Simulation summary

Compound & Symmetry & System & Method & Cu interstitial migration energy Em (machine learning interatomic potential) [eV] & MLFF-predicted migration energy Em for 3D diffusion of Cu_i [eV] \\
\hline
calcium pyrotantalate (Ca₂Ta₂O₇) & Fd3̄m & ion: Cu, by: interstitial & the learned potential PET-MAD (on structures that it relaxed and DFT didn't) & 1.99 & 1.99 \\
holmium oxyfluoride (HoOF) & F4̄3m & ion: Cu, by: interstitial & the learned potential PET-OMat (on structures that it relaxed and DFT didn't) & 2.70 & 2.70 \\
Ba1 La2 O5 Pt1 & P4/mbm & ion: Cu, by: interstitial & the learned potential PET-MAD (on structures that it relaxed and DFT didn't) & 1.97 & 1.98 \\